Simulation summary

1. reaction HI* → H* + I* on Ir(111) precovered with 1.9 (MeCp) per nm², 1.61 nm² cell: harmonic transition-state theory on r2SCAN+rVV10//rev-vdW-DF2 (remark: the same calculation in rev-vdW-DF2 missed its lab check on clean surfaces' barriers; any barrier to entering the layer is left out; the saddle is mainly another motion than the bond's breaking) log10 of the reaction probability per collision from the gas (300 °C, if the layer doesn't block it) 0.0